Calculated properties

r2SCAN+rVV10//rev-vdW-DF2 run on Ni(Me-amd)2 adsorbed on Al/Ni-terminated NiAl(110), Me-amd: N,N'-dimethylacetamidinate (remark: the same calculation in rev-vdW-DF2 missed its lab check on binding energies) finished: adsorption free energy in the harmonic approximation at 200 °C and 10 Pa = -1.71 eV, adsorption free energy in the harmonic approximation at 300 °C and 10 Pa = -1.35 eV, adsorption free energy in the harmonic approximation at 400 °C and 10 Pa = -1.00 eV
DFT (r2SCAN) run on low-density amorphous InGaZnO4 (5.53 g/cm³), O atom (bonded to 2 In and 1 Ga; 3.55 Å from the defect) at interstitial H (charge +1; as a hydroxyl; nearest metals Ga at 2.5 Å, In at 2.7 Å, In at 2.7 Å, In at 2.8 Å and Zn at 3.1 Å) (remark: not checked against measurements; a learned potential made the glass; without the cell's charged background, about 0.2 eV higher per unit of positive charge; with the core hole its sign may differ) finished: O 1s XPS binding energy shift (initial-state approximation) referenced to the mean of all O sites in the defect-free film = -0.34 eV, O 1s BE shift (initial state only, same atom, defective minus pristine) = 0.11 eV
ωB97M-V/SMD//B3LYP-D4 run on aqueous-phase Si–N bond cleavage by H2O in the silicon nitride model cluster SiF3-NH2, in neat water with 3 additional explicit waters, associative route (remark: this method missed its lab check) finished: electronic energy of the fourth saddle point (Si–N dissociation step) relative to the separated-reactant asymptote = -54.4 kJ mol⁻¹, relative electronic energy of the product complex (separated reactants set to zero) = -139.9 kJ mol⁻¹
HSE06 at r2SCAN's lattice run on quartz (silica) [P3_221, no. 154], B at an interstitial site, C1-symmetric defect with net charge +1 (remark: the structure may be metastable in r2SCAN) finished: mean B–O distance (defect B to 2 O neighbours) = 1.305 angstrom
scalar-relativistic r2SCAN run on isolated neutral Cu–Cu atom pair, lowest-lying state found, rV(r)/(Z_1Z_2) in atomic units (remark: not checked against measurements) finished: screening function of the repulsive pair potential at 1.2 Å = 0.00316, screening function of the repulsive pair potential at 1.3 Å = 0.00202, screening function of the repulsive pair potential at 1.4 Å = 0.00123, screening function of the repulsive pair potential at 1.5 Å = 0.000684, screening function of the repulsive pair potential at 1.6 Å = 0.000304, screening function of the repulsive pair potential at 1.8 Å = -0.000138
DFT (r2SCAN) run on fcc Rh(111) / 4 atomic planes of CsCl-type RuAl(110) / fcc Rh(111) junction, bottom to top, 10:5:10 surface-cell matching, strain up to 3.2%, close-packed rows parallel, leads aligned (remark: an idealized interface) finished: areal Bader charge density of the bottom Rh = -4.7 e/nm², Bader charge per area on the RuAl (positive = electron deficit) = 9.4 e/nm², σ_Bader(Rh, top) = -4.7 e/nm²
r2SCAN+rVV10 run on (2×1)-reconstructed Ge(100) surface with each dimer atom capped by a single H, etch step (*Ge)2(*GeH)GeF + HF(g) + NH3(g) → (*Ge)(*GeH)GeF2 + *GeH + NH3(g) (HF breaking the Ge-Ge back bond, with NH3 as the proton's relay), simulation cell of 1.28 nm² finished: shift in the out-of-plane dipole per cell relative to the pre-step surface (positive toward vacuum, after reaction and loss of any volatile product) = -0.16 e Å
HSE06 on r2SCAN+rVV10 geometries run on unsupported 8-cation-layer (001) slab cleaved from ferroelectric o-ZrO2 (Pca21), 2 adsorbed H2O per face in a 27 Å² cell, negative face given 1 H⁺ taken from the positive face, polar direction c (remark: not checked against measurements; sensitive to the arrangement of H; the k-mesh can miss a band edge) finished: ionization potential E_vac − E_VBM at the positively polarized surface = 6.79 eV, ionisation energy at the polarisation's negative face = 5.97 eV, E_vac − E_CBM at the positive polar face = 1.59 eV, EA of the negatively polarized surface = 0.77 eV, theoretical band gap (counting any surface states) = 5.20 eV
rev-vdW-DF2 run on SiBr2Cl surface species on tetragonal MoSi2(110) with Mo and Si in the outermost layer (remark: this method missed its lab check) finished: reaction energy of formation from gaseous HCl, SiH4, HBr and H2 = -4.46 eV
hybrid DFT (HSE06) run on Cu_In-H complex near the amorphous Al2O3/bixbyite In2O3(001) interface, 3.7 Å away from interface 1, within the bixbyite In2O3 (remark: one site in one model; shallow levels aren't counted) finished: lowest-energy charge state when the Fermi level lies at the valence band edge of bixbyite In2O3 = 1 e, most stable charge state for EF at the bixbyite In2O3 CBM = 0.00 e
RPBE//rev-vdW-DF2 run on SiBr4(ads) → SiBr3(ads) + Br(ads) on Si-terminated Mo3Si(110) (remark: DFT didn't follow the whole path; the reactant is unbound in this method, so this means little) finished: activation energy from the adsorbed reactant = 0.20 eV
optB88-vdW//PBE0-D3(BJ) run on gas-phase reaction MoOF3 → MoOF2 + F finished: reaction enthalpy at 298 K = 492.4 kJ mol⁻¹
PBEsol on r2SCAN+rVV10 geometries run on free-standing wurtzite (P6_3mc) AlN(0001) slab with 6 cation layers, 2 each of Cl⁻ and H⁺ adsorbed on the positive and negative surfaces, respectively, per 2×2 cell of 33 Å² (remark: not checked against measurements; sensitive to the arrangement of H) finished: vacuum level of the positively polarized surface relative to the negatively polarized surface = -0.81 eV
transition-state theory on r2SCAN+rVV10 run on bare TiN(100), reaction [C5H9O2]* + Ru(tmm)(CO)3 → [C5H9O2]Ru(tmm)(CO)2* + CO (Ru(tmm)(CO)3 = tricarbonyl(trimethylenemethane)ruthenium) at a full inhibitor layer of pivalic acid (bound by tBuCOOH → C5H9O2* + ½ H2; 3.9 per nm²), 1.78 nm² cell, gas at 10 Pa (remark: not checked against measurements; from a constrained structure, not a true saddle; its electronic state is in doubt; the reference layer relaxed to a lower form; with estimated vibrations) finished: log10(A / s⁻¹) for the reaction from the adsorbed state at 250 °C = 11.3, log10 of the surface reaction rate constant relative to the adsorbed state, k in s⁻¹, T = 250 °C = -76.0
DFT (r2SCAN) run on beta-silicon nitride [P6_3/m, no. 176], substitutional C impurity at the N site adjacent to O at an interstitial site, most stable geometry for each charge state (remark: not checked against measurements) finished: acceptor ionization energy (0/−) = 0.84 eV, pressure coefficient of the (0/-1) transition level relative to the valence band maximum = -5 meV/GPa, shift per unit pressure of the (0/-1) trap depth measured from the conduction band edge, EC − ET = 20 meV/GPa
CCSD(T)//ωB97X-D3(BJ) run on gas-phase ion-pair formation e⁻ + BMe2I → BMe2⁺ + I⁻ + e⁻ (remark: not checked against measurements) finished: reaction threshold energy from thermochemistry at 0 K = 6.79 eV
HSE06 ΔSCF on r2SCAN+rVV10 geometries run on Si(100)-(2×1), with one H on each dimer atom, surface Si atom (bonded to 3 Si, and to Ir of the adsorbate; 0.2 Å above the adsorbate-free surface's top heavy atom) beside the adsorbed product of the step Si-H* + Ir(acac)3 → Si-Ir(acac)2* + Hacac, coverage 0.85 per nm² (remark: its lab check passed, but had no case like this; the product may have lower forms) finished: Si 2p3/2 core-level binding energy (CLBE, from the surface's pre-adsorption vacuum level, aligned to one measured peak) = 104.39 eV, silicon 2p3/2 core-electron binding energy shift (ΔCEBE) from the same level in the substrate = 0.47 eV
rev-vdW-DF2 on r2SCAN+rVV10 geometries run on a-SiC:H with 42 at.% H (modeled as Si40C44H60), one N2 molecule, at the migration bottleneck of one glass model, centred 1.63 Å from the nearest atom before gas insertion, tightest contact 2.06 Å from guest N to host H (remark: not checked against measurements; the glass is a bond-switching model; the top is approximate, as no saddle converged) finished: ETS − E_gas for permeation (TS: highest point of the easiest path through the glass, gas: free-gas reference state) = 1.28 eV, migration energy Em (deepest site to the peak of the lowest-barrier path across the glass) = 1.21 eV
ωB97M-V//PBE0-D3(BJ) run on gas-phase reaction Ti(OMe)3(OiPr) → Ti(OH)(OMe)3 + propene (remark: not checked against measurements) finished: enthalpy of activation at 298 K (one step) = 245.8 kJ mol⁻¹, ΔG‡ (298 K, 1 bar), one step = 246 kJ mol⁻¹, ΔG‡ (500 K, 1 bar), one step = 246 kJ mol⁻¹, ΔG‡ (700 K, 1 bar), one step = 245 kJ mol⁻¹
ωB97M-V//ωB97X-D3(BJ) run on gaseous InMe2(OiPr), name: isopropoxodimethylindium finished: O 2p character of the orbital vacated on vertical ionization = 73 %, C 2p character of the orbital vacated on vertical ionization = 12 %, H 1s character of the orbital vacated on vertical ionization = 8 %, root-mean-square radius of the orbital emptied on vertical ionisation = 1.4 angstrom
r2SCAN+rVV10//rev-vdW-DF2 run on AlCl-covered Rh(111), in-plane cell area 1.01 nm² (remark: not checked against measurements; lies above a mixture of thinner and denser layers in rev-vdW-DF2; the slab's lower magnetic state isn't used) finished: adsorption energy per adsorbate averaged over the adlayer, 3.0 per square nanometre, negative if bound = -3.97 eV, adsorption energy per adsorbate averaged over the adlayer, 4.0 per square nanometre, negative if bound = -4.02 eV, adsorption energy per adsorbate averaged over the adlayer, 5.0 per square nanometre, negative if bound = -4.01 eV, adsorption energy per adsorbate averaged over the adlayer, 7.0 per square nanometre, negative if bound = -4.15 eV
r2SCAN-D4//ωB97X-D3(BJ) run on the gas-phase ion-pair formation e⁻ + MoCl(NH2) → Mo(NH2)⁺ + Cl⁻ + e⁻ (remark: not checked against measurements) finished: reaction threshold energy from thermochemistry at 0 K = 7.67 eV
DFT (r2SCAN) run on Si-doped Σ7 (321)[-111] symmetric tilt grain boundary in bcc Mo, substitutional at a Mo site 2.0 Å from the GB plane, one solute per 0.93 nm² (remark: this method missed its lab check) finished: segregation energy ΔE_seg from a bulk Mo substitutional site (negative if bound) = -0.27 eV
RPA+rSE@PBEsol//r2SCAN+rVV10 run on SiMe3(NMe2) adsorbed on hydroxylated monoclinic HfO2(001), with 7.6 bridging OH per nm², coverage 0.95 per nm², intact (remark: not checked against measurements) finished: adsorption energy (negative if bound) = -0.93 eV
HSE06 on r2SCAN geometries run on amorphous In-Zn-O with In:Zn = 1:3, O atom (bonded to 2 In and 2 Zn; 3.36 Å from the defect) at an O vacancy (charge 0; the missing O was bonded to 4 Zn; nearest metals Zn at 1.5 Å, Zn at 1.9 Å, Zn at 2.2 Å, Zn at 2.3 Å and Zn at 3.3 Å) (remark: such values missed their lab check; a learned potential made the glass; includes a lasting rearrangement of the glass) finished: ¹⁷O quadrupole coupling C_Q (eQV_zz/h) = 2.62 MHz
ωB97M-V//ωB97X-D3(BJ) run on gaseous SeH(OiPr), name: hydrido(isopropoxo)selenium (remark: the ion is at best metastable) finished: ΔE for cation relaxation from the neutral equilibrium structure = -0.63 eV
HSE06 + Boltzmann transport with a constant mean free path run on CuTi5Sb3 [P6_3/mcm, no. 193], r²SCAN geometry (remark: not checked against measurements) finished: transverse Lorentz-force magnetoresistance Δρ/ρ (mean over three axes, B × MFP = 100 T nm) = 3.4 %, transverse Lorentz-force magnetoresistance Δρ/ρ (mean over three axes, B × MFP = 1000 T nm) = 72 %, orbital LMR at B × MFP = 100 T nm (mean of three axes) = 1.3 %, orbital LMR at B × MFP = 1000 T nm (mean of three axes) = 20 %
ωB97M-V/C-PCM//B3LYP-D4 run on boron–fluorine bond rupture by water in [B(OH)2F–F]⁻(aq), 3 further explicit waters, in pure water, dissociative path (remark: this method missed its lab check; the change with temperature is unreliable) finished: lg(k/s⁻¹) per bond from Eyring theory in pure H2O at 80 °C = 3.8, lg(k/s⁻¹) per bond from Eyring theory in pure H2O at 160 °C = 4.0
B2GP-PLYP-D3(BJ)//ωB97X-D3(BJ) run on the gas-phase dissociative electron attachment e⁻ + ZnCl(OEt) → Zn(OEt)⁻ + Cl (remark: not checked against measurements) finished: reaction threshold energy from thermochemistry at 0 K = 2.77 eV
DFT (r2SCAN) run on silver (Ag) [Fm-3m, no. 225], Mo substituting for Ag at the unstable stacking fault for 1/6[11-2] slip on (111) (remark: not checked against measurements) finished: segregation energy at the site closest to the fault plane (negative = bound) = 0.018 eV, E_seg at the most stable site near the fault, negative for binding = 0.001 eV, Δγ per 1% of sites (dilute random solution estimate) = 1.2 mJ/m²
CCSD(T)//ωB97X-D3(BJ) run on gas-phase dissociation SiCpF2 → SiCpF + F (remark: not checked against measurements) finished: 0 K bond dissociation energy = 4.38 eV
DFT (r2SCAN) run on polar Pca2₁ orthorhombic Hf0.5Zr0.5O2, (111) film, +3% epitaxial strain, one Hf16Zr16O64 SQS supercell (remark: not checked against measurements) finished: a-axis length = 5.343 angstrom, cell parameter b = 5.117 angstrom, c = 5.125 angstrom